Simulation summary

DFT (LDA) gives nickel monosilicide (Pmmn, #59) a wavenumber of the lowest-lying optical phonon at the Brillouin zone centre (negative if imaginary) of 191.9 1/cm.